Calculated properties

bare Ru(0001), reaction Ru(EtCp)(dmpd) → C14H19Ru* + H* (by C-H scission; Ru(EtCp)(dmpd) = (2,4-dimethylpentadienyl)(ethylcyclopentadienyl)ruthenium) at a full inhibitor layer of butylphosphonic acid (bound by BuPO3H2 → PC4H10O3* + ½ H2; 5.7 per nm²), 1.57 nm² cell, gas at 10 Pa by transition-state theory on optB88-vdW//r2SCAN+rVV10 (remark: not checked against measurements; a surface atom is drawn up, over an unknown barrier; from a constrained structure, not a true saddle; the reference layer relaxed to a lower form; with estimated vibrations) => log10 of the rate constant of the reaction from the adsorbed state in s⁻¹ (250 °C) -57.0
Mo(110) (clean surface), reaction Ru(EtCp)2 → Ru(EtCp)* + EtCp* (Ru(EtCp)2 = bis(ethylcyclopentadienyl)ruthenium) at a full inhibitor layer of 3-hexyne (bound by hexyne → C6H9* + ½ H2; 3.3 per nm²), less one molecule per cell,, 1.54 nm² cell, gas at 10 Pa by transition-state theory on rev-vdW-DF2//r2SCAN+rVV10 (remark: not checked against measurements; from a constrained structure, not a true saddle; the inhibitors move aside, over an unknown barrier; with estimated vibrations) => log10 of the rate constant of the reaction from the adsorbed state in s⁻¹ (250 °C) -2.3
non-crystalline HfO2 with 6.7 surface OH groups per square nanometer, reaction BuCCH → C6H9* + H* (by C-H scission; BuCCH = 1-hexyne), 1.19 nm² cell, gas at 10 Pa by transition-state theory on optB88-vdW//r2SCAN+rVV10 (remark: r2SCAN+rVV10 missed its lab check on sticking probabilities; one patch of a glass that a learned potential made; with estimated vibrations) => log10 of the rate constant of the reaction from the adsorbed state in s⁻¹ (250 °C) -0.3
non-crystalline Al2O3 with 7.2 surface OH groups per square nanometer, reaction Mo(CO)6 → Mo(CO)5* + CO at a full inhibitor layer of butanoic acid (bound by nPrCOOH + OH* → C4H7O2* + H2O; 4.5 per nm²), less one molecule per cell,, 1.11 nm² cell, gas at 10 Pa by transition-state theory on ωB97M-V//r2SCAN+rVV10 (remark: not checked against measurements; an unconfirmed saddle; one patch of a glass that a learned potential made; the reference layer relaxed to a lower form; the slab has a lower form; with estimated vibrations) => log10 of the rate constant of the reaction from the adsorbed state in s⁻¹ (250 °C) -7.3